{"formula": "h-BN", "sg": "P6_3/mmc, No. 194", "xc": "GW (G0W0 from PBE)", "calculated energy band gap [eV]": 5.09, "observed": "band gap 5.8 eV (hexagonal (h-BN), reflection)"}
{"formula": "hexagonal ordered Mg6ZnIn1.5Ga0.5", "sg": "P-6, No. 174", "case": "+2% (10-10) biaxial strain", "xc": "HSE06", "calculated energy band gap [eV]": 0.00}